Computed values

[r²SCAN+D3(BJ)] C5H5NO3S (P21/c, No. 14): average electron effective mass = 2.18 m_0
[rev-vdW-DF2] CoI3 (C2/m), -0.8% uniaxial strain along [010] (remark: doubtful): average electron effective mass = 1.11 m_0
[r²SCAN] Cs2SnClBr5 (I4mm, No. 107): average electron effective mass = 0.44 m_0
[rVV10] SnS (P21/m), on the lattice of SnSe: average electron effective mass = 0.22 m_0 [lab value: unstrained SnS (Pnma): electron mass 0.45 m_e (density-of-states, approximate)]
[r²SCAN] Ba2MgHgO4 (P2/m, No. 10): average electron effective mass = 1.11 m_0
[GLLB-SC] YTaO4 (P-4m2), at 10 GPa: average electron effective mass = 1.03 m_0
[r²SCAN] Pb3Ti2O5F4 (I4/mmm, No. 139), at 16 GPa: average electron effective mass = 0.64 m_0
[vdW-DF] methane (I-43m, No. 217), at 1 GPa: average electron effective mass = 0.66 m_0